According to vdW-DF3-opt1, the (101) face of SnRu5Ti4 in P4/mmm, tetragonal (9.0 Å thick film) has an average DOS within approximately ±0.2 eV of the Fermi level of 0.503 states/eV per atom.

At the r²SCAN level, a neutral Li interstitial in LiInP2O7 in P21 (44-atom cell, from the pure elements) shows a formation energy E_f of -0.39 eV.

According to r²SCAN, a neutral Se vacancy in a sheet of BSe (36-atom cell) has an ionization potential of 4.61 eV.

At the r²SCAN+SOC level, the point defect Bi_Sb (5-fold site) in Pd4ScBa2Sb3 in P-4m2, tetragonal (Bi doping level: 6.67%) shows an average DOS within approximately ±0.4 eV of the Fermi level of 0.533 states/eV per atom.

At the HSE06 level, the point defect Vac_V (q = 0) in V2TiSi6 in C222, orthorhombic (supercell size: 36 atoms) shows an average DOS within approximately ±0.4 eV of the Fermi level of 0.275 states/eV per atom.

According to HSE06, CoCuBaF6 in C2, monoclinic (remark: doubtful) has a calculated maximum bandgap in the neighbourhood of the Fermi energy of 3.292 eV.

According to r²SCAN+rVV10, the point defect Bi_Nb in CuAu-type IrNb (1/16 substitution) has a ΔE_sub of 2.24 eV.

According to HSE06, the (110) face of Al5Co4Fe in P4/mmm, tetragonal (4.0 Å thick film) (remark: doubtful) has a work function of 4.32 eV.